crystal, case, method, remark, "core-level C 1s binding-energy shift (relative to C bonded to 2 H and 2 C in gaseous butanal, a mean over 2 such atoms) [eV]"
"amorphous Si3N4 (NH2: 4.3 nm⁻², NH: 4.3 nm⁻²)", "C atom (in C4H8O; bonded to 2 H and 2 C; one of 2 alike) of reacted butanal (inserted into a surface Si-N bond), adsorbed at a surface density of 0.86 × 10¹⁴ per cm²", HSE06 ΔSCF on r2SCAN+rVV10 geometries, "not checked against measurements; one small patch, and a learned potential made the glass; the surface is metastable, as it has a lower form; other products may be lower", -1.93